We ran BEEF-vdW on rhombohedral Ba2LaTaO6 (R-3) (+0.75% uniaxial strain along [1-100]) (remark: doubtful) and found that its reciprocal of the direction-averaged inverse hole effective mass is 2.033 m₀.
We ran AM05 on orthorhombic SrCu3InS4 (Ama2) and found that its reciprocal of the direction-averaged inverse hole effective mass is 0.759 m₀.
We ran vdW-DF2 on tetragonal Zr3SiO8 (I-42m) and found that its reciprocal of the direction-averaged inverse hole effective mass is 2.426 m₀.
We ran non-SCC DFTB+LJ (tight binding) on r-BN (at 1.5 GPa) and found that its reciprocal of the direction-averaged inverse hole effective mass is 0.950 m₀.
We ran r2SCAN on tetragonal LuScH4F2 (I4/mmm) (on the lattice of LuAlH4F2) and found that its reciprocal of the direction-averaged inverse hole effective mass is 0.548 m₀.
We ran r²SCAN+D3(BJ) on trigonal B2Al4As5P (P3m1) and found that its reciprocal of the direction-averaged inverse hole effective mass is 0.280 m₀.
We ran PBEsol on RaSrSTe (R3m) and found that its reciprocal of the direction-averaged inverse hole effective mass is 0.448 m₀, its VRH shear modulus G is 21.69 GPa, its aggregate Young's modulus Y (VRH) is 54.79 GPa, its elastic modulus C11 is 63.26 GPa and its elastic modulus C12 is 22.26 GPa.
When trigonal MgTiCl6 (P3) is calculated with HISS, the reciprocal of the direction-averaged inverse hole effective mass is 1.972 m₀.